a parallel-plate capacitor of wurtzite-type Al0.67Sc0.33N(0001) with both Mo(110) plates grounded (8 cation planes thick, ordered alloy with zigzag chains of the rarer cation, bcc Mo strained to fit the film, abrupt single-domain model, with Hf in place of all the outermost cations at its top interface, polarized toward the top interface, at the interface that the polarization points toward) was studied in r²SCAN+rVV10 (remark: not checked against measurements), where its distance from the film's outermost cations to the electrode's first plane equals 2.59 Å, its buckling of the electrode's first plane equals 0.22 Å, its Bader charge of the nearer half of the electrode equals -4.90 e/nm², its mean Bader charge of the film's outermost N equals -1.83 e and its greatest height of the film's N beyond its outermost cations equals -0.85 Å.
a shorted MFM stack of RuAl(110)/o-Hf0.5Zr0.5O2(001) (Pca21)/RuAl(110) (8 cation planes thick, ordered alloy, CsCl-type RuAl strained to fit the film, abrupt single-domain model, polarization counted from cubic fluorite, with 1/2 F added for each outermost cation at its top interface, polarized away from the top interface, at the interface that the polarization points toward) was studied in r²SCAN+rVV10 (remark: not checked against measurements; the film reconstructed here), where its distance from the film's outermost cations to the electrode's first plane equals 2.42 Å, its buckling of the electrode's first plane equals 0.51 Å, its Bader charge of the nearer half of the electrode equals 0.25 e/nm², its mean Bader charge of the film's outermost O equals -1.38 e and its greatest height of the film's O beyond its outermost cations equals 0.90 Å.
a short-circuited capacitor of tetragonal P4mm KNbO3(001) with Co-terminated CoAl(001) electrodes (16 cation planes thick, ending in NbO2 below and KO above, CsCl-type CoAl strained to fit the film, abrupt single-domain model, polarized toward the top interface, reached by spontaneous reversal from the opposite polarity, at the interface that the polarization points toward) was studied in r²SCAN+rVV10 (remark: not checked against measurements), where its distance from the film's outermost cations to the electrode's first plane equals 2.26 Å, its buckling of the electrode's first plane equals 0.24 Å, its Bader charge of the nearer half of the electrode equals 0.92 e/nm², its mean Bader charge of the film's outermost O equals -1.16 e and its greatest height of the film's O beyond its outermost cations equals 0.20 Å.
Within r²SCAN+rVV10, an orthorhombic (Pca2_1) Hf0.5Zr0.5O2(001) ferroelectric capacitor with O-terminated RuO2(100) electrodes at zero bias (8 cation planes thick, ordered alloy, rutile RuO2 strained to fit the film, abrupt single-domain model, polarization counted from cubic fluorite, with 1/2 O added for each outermost cation at its top interface, polarized away from the top interface, at the interface that the polarization points toward) (remark: not checked against measurements; the film became distorted at an interface; the film reconstructed here) is found to have a distance from the film's outermost cations to the electrode's first plane of 1.53 Å, a buckling of the electrode's first plane of 0.51 Å, a Bader charge of the nearer half of the electrode of -2.06 e/nm², a mean Bader charge of the film's outermost O of -1.14 e and a greatest height of the film's O beyond its outermost cations of 1.29 Å.
Within r²SCAN+rVV10, a shorted capacitor of polar (Pca21) ZrO2 (001) between Ti-ended TiN(111) electrodes (8 cation planes thick, rock-salt TiN strained to fit the film, abrupt single-domain model, polarization counted from cubic fluorite, with 1/2 O added for each outermost cation at its top interface, polarized away from the top interface, at the interface that the polarization points toward) (remark: not checked against measurements; the film reconstructed here) is found to have a distance from the film's outermost cations to the electrode's first plane of 2.60 Å, a buckling of the electrode's first plane of 0.27 Å, a Bader charge of the nearer half of the electrode of 5.75 e/nm², a mean Bader charge of the film's outermost O of -1.42 e and a greatest height of the film's O beyond its outermost cations of 1.52 Å.